r2SCAN meta-GGA gives interstitial H near the interface of amorphous Al2O3 on ZnO(11-20) (0.8 Å into the ZnO from interface 1, bonded to 1 O at charge +1, bonded to 2 Zn at charge -1) (remark: one site in one model; a metastable level in HSE06; the same calculation in HSE06 missed its lab check) a transition level above valence band of ZnO (0/-1) of 0.46 eV.